Compound  System  Functional  Result
the fifth transition state in the aqueous cleavage of the Ge-O bond of Ge(OH)F2-OSiH3 (a cluster model of SiGe's oxide) by H2O2 (keeping its O-O bond)  3 further explicit waters, etchant at 1 mol/L, associative path; at this point: Ge-O breaks  B3LYP-D4/C-PCM  Ge-O distance (bond to the leaving group) 2.736 Å; magnitude of the imaginary frequency 70 cm-1
first transition state in the aqueous cleavage of the Ge-O bond of Ge(GeH3)2(OH)-OGeH3 (a cluster model of germanium's native oxide) by HF2⁻  3 further explicit waters, etchant at 1 mol/L, associative path; at this point: Ge-F forms and H transfer  B3LYP-D4/C-PCM  Ge-O distance (bond to the leaving group) 1.856 Å; magnitude of the imaginary frequency 50 cm-1; Ge-F distance (forming bond) 2.796 Å; angle between the forming bond and the bond to the leaving group 162 degrees
second intermediate in the aqueous cleavage of the Ge-O bond of Ge(OH)3-OSiH3 (a cluster model of SiGe's oxide) by water  6 further explicit waters, in pure water, associative path; at this point: adduct  B3LYP-D4/C-PCM  Ge-O distance (bond to the leaving group) 1.896 Å